With HSE06-D3(BJ)//r2SCAN+rVV10, we obtain for bis(cyclopentadienyl)nickel adsorbed on Si(100)-(2×1) with two H per dimer, one on each dimer atom (in-plane cell area 1.18 nm²) (remark: not checked against measurements) an adsorption energy for molecular (undissociated) adsorption, negative if favorable of -0.60 eV.